Computed values

Boltzmann equation in PET-OMat, on a structure that the potential relaxed and DFT didn't gives AgCs3Ge4 (space group No. 59) (temperature: 300) a wave-like tunneling fraction of κ_L at 300 K from the Boltzmann transport equation with a machine learning potential of 26 %, a Γ_4ph/Γ_total of heat-carrying modes (300 K, BTE, ML potential) of 22 % and a mean free path above which phonons carry half of the heat at 300 K (Boltzmann transport, machine-learned potential) of 3.4 nm. Boltzmann equation in PET-MAD, on a structure that the potential relaxed and DFT didn't predicts that Cu4TiTe3Se (space group R3m) (temperature: 300) has a wave-like tunneling fraction of κ_L at 300 K from the Boltzmann transport equation with a machine learning potential of 3 %, a Γ_4ph/Γ_total of heat-carrying modes (300 K, BTE, ML potential) of 14 %, a mean free path above which phonons carry half of the heat at 300 K (Boltzmann transport, machine-learned potential) of 123.4 nm, an a-axis lattice thermal conductivity at 300 K (BTE, machine-learned potential) of 4.15 W/mK, a bb component of the lattice thermal conductivity tensor at 300 K (BTE with MLIP force constants) of 4.15 W/mK and a c-axis κ_lat at 300 K from Boltzmann transport with a machine-learned force field of 4.18 W/mK. Boltzmann equation in PET-MAD, on a structure that the potential relaxed and DFT didn't gives BaTe2O5 (space group No. 19) (temperature: 300) a wave-like tunneling fraction of κ_L at 300 K from the Boltzmann transport equation with a machine learning potential of 40 %, a Γ_4ph/Γ_total of heat-carrying modes (300 K, BTE, ML potential) of 11 % and a mean free path above which phonons carry half of the heat at 300 K (Boltzmann transport, machine-learned potential) of 4.1 nm. Boltzmann equation in PET-MAD, on a structure that the potential relaxed and DFT didn't gives Ta3YS6 (space group No. 189) (temperature: 300) a wave-like tunneling fraction of κ_L at 300 K from the Boltzmann transport equation with a machine learning potential of 1 %, a Γ_4ph/Γ_total of heat-carrying modes (300 K, BTE, ML potential) of 17 % and a mean free path above which phonons carry half of the heat at 300 K (Boltzmann transport, machine-learned potential) of 72.4 nm.